Calculated properties

formula & symmetry & system & functional & calculated band gap E$_g$ [eV] \\
\hline
Ag10PtAu & Fmmm & - & hybrid DFT (HSE06) & 0.00 \\
Mg4S2SeTe & I-42m & - & M06-SX & 3.20 \\
Mg$_2$Ti$_3$ & R$\bar{3}$m, #166 & - & WC & 0.00 \\
SnIn$_2$Au$_2$Sb & P$\bar{4}$m2, #115 & - & hybrid DFT (HSE06) & 0.00 \\
InCaGe & C2/m, #12 & - & HSE03 & 0.00 \\
NaAuS3 & C2/c & - & HSEsol & 2.29 \\
Sn$_3$Ni$_2$Cu$_4$Sb$_3$ & R32, #155 & biaxially strained by +3% in the (11$\bar{2}$0) plane & DFT (r2SCAN) & 0.00 \\
Sc3In3Ga2N8 & P2/m & +2.4% biaxial strain in the (010) plane & WC & 0.95 \\